Ge₃Si₃N₈ (R3); DFT-LDA (remark: doubtful); direction-averaged hole mass mh (harmonic mean): 1.481 m_0